First-principles data

Within DFT (r2SCAN), monoclinic CaYAu6 in C2/m is found to have a ⟨V_Bader⟩(Ca) of 12.0 Å³, a ⟨V_Bader⟩(Y) of 13.8 Å³ and a ⟨V_Bader⟩(Au) of 22.2 Å³. Within r²SCAN+U+rVV10, KCoMoCl6 in C2 is found to have a ⟨V_Bader⟩(K) of 21.6 Å³, a ⟨V_Bader⟩(Co) of 10.5 Å³, a ⟨V_Bader⟩(Mo) of 14.1 Å³ and a ⟨V_Bader⟩(Cl) of 30.8 Å³. Within r²SCAN+rVV10, FeB12H12 in P-1 is found to have a ⟨V_Bader⟩(Fe) of 11.5 Å³, a ⟨V_Bader⟩(B) of 6.6 Å³ and a ⟨V_Bader⟩(H) of 10.4 Å³. orthorhombic NbNiRh in Amm2 was studied in DFT (r2SCAN), where its ⟨V_Bader⟩(Nb) equals 12.8 Å³, its ⟨V_Bader⟩(Ni) equals 12.6 Å³ and its ⟨V_Bader⟩(Rh) equals 16.7 Å³. Within DFT (r2SCAN), orthorhombic Sr3Ga11 in Immm is found to have a ⟨V_Bader⟩(Sr) of 18.7 Å³ and a ⟨V_Bader⟩(Ga) of 21.9 Å³. Within DFT (r2SCAN), Zr2Ag in Cmcm is found to have a ⟨V_Bader⟩(Zr) of 20.0 Å³ and a ⟨V_Bader⟩(Ag) of 23.1 Å³. orthorhombic Ir4AgB3 in Pmmm was studied in DFT (r2SCAN), where its ⟨V_Bader⟩(Ir) equals 15.5 Å³, its ⟨V_Bader⟩(Ag) equals 15.3 Å³ and its ⟨V_Bader⟩(B) equals 6.0 Å³. tetragonal NiInIO6 in P42nm was studied in DFT (r2SCAN), where its ⟨V_Bader⟩(Ni) equals 8.9 Å³, its ⟨V_Bader⟩(In) equals 11.2 Å³, its ⟨V_Bader⟩(I) equals 8.6 Å³ and its ⟨V_Bader⟩(O) equals 12.5 Å³. Within DFT (r2SCAN), orthorhombic Nb6W5Fe in Immm is found to have a ⟨V_Bader⟩(Nb) of 14.4 Å³, a ⟨V_Bader⟩(W) of 19.4 Å³ and a ⟨V_Bader⟩(Fe) of 14.8 Å³. cubic Cs2NaAsCl6 in Fm-3m was studied in r²SCAN+rVV10, where its ⟨V_Bader⟩(Cs) equals 36.8 Å³, its ⟨V_Bader⟩(Na) equals 8.7 Å³, its ⟨V_Bader⟩(As) equals 13.6 Å³ and its ⟨V_Bader⟩(Cl) equals 31.2 Å³. Within r²SCAN+U, CdMnPuO6 in P-31c is found to have a ⟨V_Bader⟩(Cd) of 14.4 Å³, a ⟨V_Bader⟩(Mn) of 6.7 Å³, a ⟨V_Bader⟩(Pu) of 14.0 Å³ and a ⟨V_Bader⟩(O) of 13.0 Å³. Within r²SCAN+rVV10, C7H9LiO9S in P-1 is found to have a ⟨V_Bader⟩(Li) of 3.1 Å³, a ⟨V_Bader⟩(H) of 2.7 Å³, a ⟨V_Bader⟩(C) of 8.2 Å³, a ⟨V_Bader⟩(O) of 17.6 Å³ and a ⟨V_Bader⟩(S) of 5.1 Å³. hexagonal CaEu2Ag3Pb3 in P-6m2 was studied in DFT (r2SCAN), where its ⟨V_Bader⟩(Ca) equals 15.2 Å³, its ⟨V_Bader⟩(Eu) equals 21.7 Å³, its ⟨V_Bader⟩(Ag) equals 26.7 Å³ and its ⟨V_Bader⟩(Pb) equals 34.0 Å³. Within DFT (r2SCAN), monoclinic silver antimony diselenide in C2/c is found to have a ⟨V_Bader⟩(Ag) of 20.7 Å³, a ⟨V_Bader⟩(Sb) of 23.5 Å³ and a ⟨V_Bader⟩(Se) of 27.5 Å³. Within DFT (r2SCAN), tetragonal ScPd2Au in P4/mmm is found to have a ⟨V_Bader⟩(Sc) of 9.9 Å³, a ⟨V_Bader⟩(Pd) of 17.5 Å³ and a ⟨V_Bader⟩(Au) of 19.9 Å³. Within DFT (r2SCAN), orthorhombic Fe2NiB in Pnma is found to have a ⟨V_Bader⟩(Fe) of 10.0 Å³, a ⟨V_Bader⟩(Ni) of 10.9 Å³ and a ⟨V_Bader⟩(B) of 8.1 Å³.